{"compound": "C10H6Cl2AgI4N2", "space_group": "P-1", "system": "on the lattice of C10H6Cl2CuI4N2", "method": "r2SCAN+D3(BJ)-ATM", "mean density of states in a window of roughly ±0.4 eV centred on EF [states/eV per atom]": 0.113}
{"compound": "VNb2WSe8", "space_group": "Pmm2", "method": "PBEsol+SOC", "mean density of states in a window of roughly ±0.4 eV centred on EF [states/eV per atom]": 0.519, "maximum site-projected spin moment [μ_B]": 1.027, "highest atom-resolved orbital moment mL in absolute value [μ_B]": 0.007}
{"compound": "Au2InSn", "space_group": "Pm", "system": "Pm atomic arrangement with 0% mixed pairs", "method": "DFT (r2SCAN)", "mean density of states in a window of roughly ±0.4 eV centred on EF [states/eV per atom]": 0.374}
{"compound": "Mg2Cu2BiSb", "space_group": "P-4m2", "method": "HISS+SOC", "mean density of states in a window of roughly ±0.4 eV centred on EF [states/eV per atom]": 0.103}
{"compound": "indium bismuthide", "space_group": "C2/m", "method": "MS0", "mean density of states in a window of roughly ±0.4 eV centred on EF [states/eV per atom]": 0.425}
{"compound": "FeRh2Al", "space_group": "P4/mmm", "system": "spins parallel", "method": "DFT (PBEsol)", "mean density of states in a window of roughly ±0.4 eV centred on EF [states/eV per atom]": 0.667, "spin polarization near the Fermi level [%]": -66.48, "maximum site-projected spin moment [μ_B]": 3.114}
{"compound": "Ge3Sn4", "space_group": "R3c", "method": "DFT (r2SCAN)", "mean density of states in a window of roughly ±0.4 eV centred on EF [states/eV per atom]": 0.407, "energy difference ΔE with respect to the P-3m1 phase [meV per atom]": -2.11}
{"compound": "B5Al3N4As4", "space_group": "R3m", "method": "DFT (PBEsol)", "mean density of states in a window of roughly ±0.4 eV centred on EF [states/eV per atom]": 0.144}
{"compound": "Hf3Nb4N7", "space_group": "C2/m", "method": "hybrid DFT (HSE06)", "mean density of states in a window of roughly ±0.4 eV centred on EF [states/eV per atom]": 0.155}
{"compound": "Hf5Se9Te", "space_group": "P3m1", "system": "(0001) biaxial strain, ε∥ = +2%, ε⊥ = 0", "method": "rev-vdW-DF2", "mean density of states in a window of roughly ±0.4 eV centred on EF [states/eV per atom]": 0.189, "strain energy Es [meV per atom]": 7.338, "⟨σ∥⟩ (tension positive) [GPa]": 2.380}
{"compound": "TiNbSi4", "space_group": "C2/m", "system": "-1.5% (001) biaxial strain", "method": "DFT (r2SCAN)", "mean density of states in a window of roughly ±0.4 eV centred on EF [states/eV per atom]": 0.376, "strain energy Es [meV per atom]": 5.414, "⟨σ∥⟩ (tension positive) [GPa]": -3.919}
{"compound": "Mg2TeS5", "space_group": "C2/c", "method": "MS2", "mean density of states in a window of roughly ±0.4 eV centred on EF [states/eV per atom]": 0.140}
{"compound": "TaMnSe5", "space_group": "P21/m", "system": "-0.75% axial strain in the [010] direction", "method": "r2SCAN+rVV10", "remark": "not the ground state", "mean density of states in a window of roughly ±0.4 eV centred on EF [states/eV per atom]": 0.280, "spin polarization near the Fermi level [%]": 64.10, "maximum site-projected spin moment [μ_B]": 3.779}
{"compound": "NbMnAl", "space_group": "P63/mmc", "system": "no spin", "method": "hybrid DFT (HSE06)", "mean density of states in a window of roughly ±0.4 eV centred on EF [states/eV per atom]": 0.722, "energy relative to the FM-initialized state [meV per Mn atom]": 2408}
{"compound": "Hf4Se7Te", "space_group": "P3m1", "method": "optB88-vdW", "mean density of states in a window of roughly ±0.4 eV centred on EF [states/eV per atom]": 0.166}
{"compound": "La4In3", "space_group": "R-3", "method": "SOGGA", "mean density of states in a window of roughly ±0.4 eV centred on EF [states/eV per atom]": 1.006}
{"compound": "CrFe2Ni9", "space_group": "P4/mmm", "method": "DFT (LDA)", "mean density of states in a window of roughly ±0.4 eV centred on EF [states/eV per atom]": 1.168, "spin polarization near the Fermi level [%]": -11.03, "maximum site-projected spin moment [μ_B]": 2.810}
{"compound": "WMoRu5Ir", "space_group": "Amm2", "method": "DFT (r2SCAN)", "mean density of states in a window of roughly ±0.4 eV centred on EF [states/eV per atom]": 0.817}
{"compound": "Nb8Mo6FeNi", "space_group": "Fmmm", "method": "BEEF-vdW", "mean density of states in a window of roughly ±0.4 eV centred on EF [states/eV per atom]": 0.807}
{"compound": "FeNi9Cu2", "space_group": "P4/mmm", "system": "+2.4% axial strain in the [001] direction", "method": "PBEsol+SOC", "mean density of states in a window of roughly ±0.4 eV centred on EF [states/eV per atom]": 1.209, "maximum site-projected spin moment [μ_B]": 2.762, "highest atom-resolved orbital moment mL in absolute value [μ_B]": 0.055}
{"compound": "Sr2Ca2Sn3GeN4", "space_group": "Pm", "method": "DFT (r2SCAN)", "mean density of states in a window of roughly ±0.4 eV centred on EF [states/eV per atom]": 0.176}
{"compound": "Co21NiPt2", "space_group": "Immm", "method": "DFT (r2SCAN)", "mean density of states in a window of roughly ±0.4 eV centred on EF [states/eV per atom]": 0.863, "spin polarization near the Fermi level [%]": -70.11, "maximum site-projected spin moment [μ_B]": 2.005}
{"compound": "4Hb-tantalum diselenide", "space_group": "P63/mmc", "method": "DFT (PBEsol)", "mean density of states in a window of roughly ±0.4 eV centred on EF [states/eV per atom]": 0.554}
{"compound": "Al2Ga2N2PAs", "space_group": "Pm", "method": "DFT (r2SCAN)", "mean density of states in a window of roughly ±0.4 eV centred on EF [states/eV per atom]": 0.074, "relative energy E_rel (reference: Cm ordering) [meV per atom]": -0.405}